C on Si's site next to C on Si's site in beta-Si3N4 in P63/m (net spin 1 μB at charge +1 and 0 μB at charge 0, in a metastable form at charge 0) was studied in DD-r²SCAN (remark: the pair isn't bound at some charges; from an extrapolated curve; such barriers missed their lab check, and real ones can be far lower), where its classical hole capture barrier at charge 0 from the configuration coordinate diagram equals 0.29 eV.

Mg impurity in Re in P6<sub>3</sub>/mmc was studied in r2SCAN meta-GGA (remark: this method missed its lab check on differences between solutes), where its equilibrium vacancy-mechanism diffusion activation energy Q, measured from its lowest-energy site equals 4.75 eV.

The reaction Si-O + H2 → Si-H + H-O of one molecule with one Si-O bond in SiO<sub>2</sub> in a low-density amorphous state (at one typical 1.61 Å bond of the attacked SiO4 unit, leaving O shared by 2 Si with a bond angle of 146°, product-state values) was studied in r²SCAN+rVV10 (remark: the glass is a bond-switching model; the attacked bond doesn't fully break), where its Bader charge on Si at the site of attack equals 3.14 e, its QTAIM charge of the leaving O atom equals -1.48 e, its Bader charge on the attacking H atom of the molecule equals -0.66 e and its QTAIM charge of the transferred H atom equals 0.67 e.

A Cl atom (bonded to Hf; Cl-Hf 2.35 Å) of intact adsorbed HfCl4 on bare diamond(100), with symmetric dimers (2×1) (θ = 0.99 nm⁻²) was studied in HSE06 ΔSCF on r²SCAN+rVV10 geometries (remark: its lab check passed, but had no case like this; a lower magnetic state wasn't used), where its Cl 2p3/2 BE (vs. E<sub>vac</sub> of the adsorbate-free surface, one-point calibration to experiment) equals 204.19 eV.

The reaction SiH4(g) → SiH3* + H* (dissociative adsorption; SiH3 goes to the N atom and H to the Ga atom) at two top atoms that face each other across a trough (bare Ga and bare N) on clean GaN(10-10) surface (1.32 nm² surface cell) was studied in r²SCAN+rVV10 (remark: not checked against measurements), where its binding energy before reaction (negative if bound) equals -0.49 eV and its energy change on going from the separated reactants to the product equals -1.86 eV.

As incorporated on the Se sublattice in MgZn<sub>3</sub>Se<sub>4</sub> in P-43m (atomically ordered alloy) was studied in DD-RSH-CAM (remark: this method missed its lab check on levels), where its zero-phonon line for electron capture in charge state 0 equals 2.06 eV, its reorganisation energy λ for electron capture by a centre of charge 0 equals 0.55 eV, its mean phonon energy ħω for electron capture at q = 0 equals 28 meV, its lower limit of the Huang-Rhys parameter for electron capture at q = 0 equals 19.8, its classical NMP barrier (e⁻ capture, initial charge state 0) equals 1.03 eV and its luminescence band maximum for radiative capture of an electron by the defect with charge 0 equals 1.51 eV.

ligand exchange between Ir(CH<sub>2</sub>CHCH<sub>2</sub>)(CO)<sub>3</sub> and SiH<sub>3</sub>N(CH<sub>3</sub>)<sub>2</sub> to give Ir(N(CH<sub>3</sub>)<sub>2</sub>)(CO)<sub>3</sub> and SiH<sub>3</sub>CH<sub>2</sub>CHCH<sub>2</sub> in the gas phase was studied in ωB97X-D3(BJ), where its molar reaction entropy Δ<sub>r</sub>S at T = 298 K and p = 1 bar equals 16.5 J/(mol K) and its reaction zero-point energy change ΔE<sub>ZPE</sub> equals -2.1 kJ/mol.

In hopping between interstitial positions in Ta<sub>2</sub>N in P-31m was studied in PBEsol on r²SCAN geometries (remark: not checked against measurements), where its migration energy in the (001) plane equals 1.41 eV, its upper bound on the 3D migration barrier equals 3.26 eV and its transition-state solution energy of In, highest saddle, vs. elemental bulk In equals 10.52 eV.